First-principles data

HSE06 ΔSCF on r2SCAN+rVV10 geometries predicts that an N atom (in C2H9N2Si; bonded to H, N and Si) of the adsorbed product of the step O-SiMe2(NMe2)* + N2H4 → O-SiMe2(NHNH2)* + HNMe2 (earlier: SiMe2(NMe2)2 binds at O-H and loses NMe2 as HNMe2) on α-cristobalite SiO2(101) with 4.9 single silanols per nm² (coverage 0.61 per nm²) (remark: its lab check passed, but had no case like this; the product may have lower forms) has a N 1s BE (vs. E_vac of the adsorbate-free surface, one-point calibration to experiment) of 405.03 eV.